A C atom (in C3H7Cl3MoO; bonded to H, O and 2 C) of the adsorbed product of the step O-MoCl4* + iPrOH → O-MoCl3(OiPr)* + HCl (earlier: MoCl5 binds at O-H and loses Cl as HCl) on α-cristobalite SiO2(101) with 4.9 single silanols per nm² (coverage 0.61 per nm²) was studied in PBEsol ΔSCF on r2SCAN+rVV10 geometries (remark: its lab check passed, but had no case like this; the product may have lower forms), where its BE(C 1s) relative to E$_{vac}$ of the surface prior to adsorption (single-line experimental calibration) equals 292.37 eV.